First-principles data

r²SCAN+rVV10 gives the reaction Si-O + HF → Si-F + H-O of one molecule with one Si-O bond in CaMgSi2O6 in the amorphous state (one representative site: d(Si–O) = 1.67 Å, attacked Si neighbors 4 O, leaving O neighbors 2 Si + 1 Ca, ∠Si–O–X = 88°, 111° from this bond) (remark: barely checked against measurements; a learned potential made the glass; other bonds change too; probably about 0.2 eV too low, to judge by coupled cluster on molecules; the search is unsure in glasses with a metal; includes the molecule's move from another atom, where it may react more easily) a reaction barrier measured from the molecule's most stable state beside the bond of 1.22 eV.
HSE06-D3(BJ)//r²SCAN+rVV10 gives the etch step (*Ge)3Ge(CH3) + H2O(g) → (*Ge)2Ge(CH3)(OH) + *GeH (H2O breaking the Ge-Ge back bond) on hydrogen-terminated germanium (111) with one Ge-H bond per top-layer atom (1.25 nm² surface cell) (remark: r2SCAN+rVV10 missed its lab check on barriers) a reaction barrier measured from the adsorbed initial state of 2.28 eV, a TS energy relative to isolated reactants of 2.16 eV, a backward activation energy Ea,b of 1.03 eV and an effective barrier (largest energy rise from an earlier to a later state along the pathway) of 2.28 eV.
HSE06-D3(BJ)//r²SCAN+rVV10 with a ωB97M-V cluster correction predicts that the reaction O-WF5* + AcOH → O-WF4(OAc)* + HF (co-reactant's ligand exchange; following O-H* + WF6 → O-WF5* + HF; the grafted W is bonded to one O of the surface) on α-cristobalite SiO2(101) with 4.9 single silanols per nm² (1.63 nm² cell) (remark: r2SCAN+rVV10 missed its lab check on barriers; a lower path may exist) has a ΔE‡ relative to the adsorbed reactants of 1.19 eV, a TS energy relative to isolated reactants of 0.24 eV, a reverse activation energy relative to the adsorbed products of 0.51 eV and a maximum rise in energy from any state to a later one on the full reaction and desorption profile of 1.19 eV.
r²SCAN+rVV10 gives the reaction Si-H* + SiH2(NMe2)2 → Si-SiH2(NMe2)* + HNMe2 (ligand exchange on a hydrogen-ended surface) on H-terminated Si(100)-(2×1) with one H per dimer atom (1.18 nm² supercell) (remark: not checked against measurements; a higher saddle may lie on the way) a ΔE‡ relative to the adsorbed reactants of 1.01 eV, a TS energy relative to isolated reactants of 0.50 eV and a reverse energy barrier starting from an intermediate of 0.40 eV.
rev-vdW-DF2//r²SCAN+rVV10 predicts that the reaction SiH3Cl(g) → SiH2Cl* + H* (dissociative adsorption) at neighbouring atoms of two dimers in one row (bare Ge and bare Ge) on clean (001) surface of silicon with 2×1 periodicity (2.36 nm² surface cell) (remark: r2SCAN+rVV10 missed its lab check on barriers; a state with two lone dangling bonds may have a lower, spin-polarized form) has an activation energy with respect to the adsorbed reactant of 0.61 eV and an overall reaction barrier, maximum energy rise from any state to a subsequent state of 0.61 eV.
r²SCAN+rVV10 gives the ligand transfer F* + TiCl4 → Cl* + TiFCl3, which hands Cl to the added Al atom (originally bonded to 5 F; already with 2 Cl in place of as many F) on α-AlF3(01-12) with one extra AlF3 formula unit (1.92 nm² surface cell) (remark: this method missed its lab check on barriers; a higher saddle may lie on the way; a lower path may exist; other bonds change too; the barrier may be largely the molecule's release from another site) a reaction barrier with respect to the adsorbed reactant of 0.87 eV, a transition state energy with respect to the separated reactants of -0.81 eV and a reverse activation energy from the adsorbed products of 0.42 eV.
r²SCAN+rVV10 gives the reaction SiHCl3(g) → SiHCl2* + Cl* (dissociative adsorption) at the two atoms of one dimer (bare Si and bare Si) on otherwise H-covered 3C-SiC(001)-2×1 (1.52 nm² surface cell) (remark: this method missed its lab check on barriers) an activation energy with respect to the adsorbed reactant of 0.03 eV, an ETS relative to separated reactants of -0.48 eV, a ΔE‡_rev of 2.46 eV and an overall reaction barrier, maximum energy rise from any state to a subsequent state of 0.03 eV.
ωB97M-V//r²SCAN+rVV10 gives the reaction N2H4 → NHNH2* + H* (dissociative adsorption) on uncovered AlN(10-10) surface (0.93 nm² surface cell) (remark: r2SCAN+rVV10 missed its lab check on barriers) an activation energy with respect to the adsorbed reactant of 0.14 eV, an ETS relative to separated reactants of -2.43 eV and a ΔE‡_rev of 0.86 eV.
r²SCAN+rVV10 predicts that the ligand transfer F* + Hacac → acac* + HF, which hands acac to a top Ca atom (originally bonded to 7 F) on CaF2(111) (1.52 nm² cell) (remark: this method missed its lab check on barriers; a lower path may exist) has a reaction barrier with respect to the adsorbed reactant of 0.74 eV, a transition state energy with respect to the separated reactants of -0.16 eV, a reverse activation energy from the adsorbed products of 0.13 eV and an effective activation energy Ea,eff (largest uphill climb from any state to a later one, desorption included) of 1.44 eV.
ωB97M-V//r²SCAN+rVV10 predicts that the ligand transfer F* + SiCl4 → Cl* + SiFCl3, which hands Cl to the added Ga atom (originally bonded to 6 F) on GaF3(01-12) with an extra GaF3 formula unit (2.01 nm² surface cell) (remark: r2SCAN+rVV10 missed its lab check on barriers; the barrier may be largely the molecule's release from another site) has a reaction barrier with respect to the adsorbed reactant of 0.71 eV, a transition state energy with respect to the separated reactants of 0.05 eV and a reverse activation energy from the adsorbed products of 0.35 eV.
RPBE//r²SCAN+rVV10 predicts that the reaction H2S(g) → SH* + H* (dissociative adsorption; SH goes to the Ga atom and H to the Sb atom) at two bonded surface atoms (bare Ga and bare Sb) on clean (110) face of GaSb (1.58 nm² surface cell) (remark: r2SCAN+rVV10 missed its lab check on barriers) has an activation energy with respect to the adsorbed reactant of 1.04 eV, an ETS relative to separated reactants of 0.83 eV and a ΔE‡_rev of 1.03 eV.
r²SCAN+rVV10 predicts that the etch step (*C)3CH + CH3(g) → (*C)3C• + CH4(g) (CH3• taking H) on diamond(111), with one H on each top C atom (0.88 nm² cell) (remark: this method missed its lab check on barriers; semilocal DFT tends to lower or remove radicals' barriers) has a reaction barrier measured from the adsorbed initial state of 0.35 eV, a TS energy relative to isolated reactants of 0.23 eV and a reverse activation energy relative to the adsorbed products of 0.66 eV.
ωB97M-V//r²SCAN+rVV10 predicts that the reaction NH3 → NH2* + H* (dissociative adsorption) on bare β-Ga2O3(010) (1.37 nm² surface cell) (remark: r2SCAN+rVV10 missed its lab check on barriers) has an activation energy with respect to the adsorbed reactant of 0.69 eV, an ETS relative to separated reactants of -1.27 eV and a ΔE‡_rev of 1.31 eV.
rev-vdW-DF2//r²SCAN+rVV10 gives the reaction O-Zr(NMe2)3* → O-ZrH(NMe2)2* + MeN=CH2 (β-hydride elimination; following O-H* + Zr(NMe2)4 → O-Zr(NMe2)3* + HNMe2; the grafted Zr is bonded to two O of the surface) on hydroxylated monoclinic ZrO2(-111), with 4.5 bridging OH per nm² (1.33 nm² cell) (remark: not checked against measurements) an activation energy of 1.83 eV, a reverse activation energy relative to the adsorbed products of 0.17 eV and a maximum rise in energy from any state to a later one on the full reaction and desorption profile of 2.41 eV.
RPBE//r²SCAN+rVV10 predicts that the etch step (*N)2(*NH)SiH + H2O(g) → (*N)2(*NH)Si(OH) + H2(g) (H2O replacing H) on (0001) β-Si3N4 bearing 6.0 Si-H bonds and 6.0 NH groups per nm² (1.50 nm² surface cell) (remark: r2SCAN+rVV10 missed its lab check on barriers) has a reaction barrier measured from the adsorbed initial state of 1.84 eV, a TS energy relative to isolated reactants of 1.88 eV, a reverse activation energy relative to the adsorbed products of 2.59 eV and a largest forward energy span between any two states of the reaction profile, including desorption of 1.88 eV.
r²SCAN+rVV10 predicts that the reaction CBr4(g) → CBr3* + Br* (dissociative adsorption; CBr3 goes to the P atom and Br to the In atom) at two top atoms that face each other across a trough (bare In and bare P) on clean (110) face of InP (1.47 nm² surface cell) (remark: this method missed its lab check on barriers) has an activation energy with respect to the adsorbed reactant of 0.52 eV, an ETS relative to separated reactants of -0.23 eV and an overall reaction barrier, maximum energy rise from any state to a subsequent state of 0.52 eV.